Formula; Space group; System; Theory; Computed largest Eg near the Fermi energy [eV]; Computed E_gap (HOMO-LUMO) [eV]
Ag2 Ba1 Se3 Sn1 Te1; P1; -; HSE06; 0.988; 0.988
sodium triniobate; Pmmn; Zr-on-Nb substitution (Zr_{Nb}) (4-fold site), 1 out of 12; PBEsol; 2.540; 0.000
Cs1 H1 Se1; P-1; neutral Cs vacancy (V_{Cs}), 36-atom supercell; HSE06; 3.784; 0.000
Mg3CdZn4O8; P3m1; neutral O vacancy (site 3 of 8), 48-atom cell; AK13; 2.063; 2.063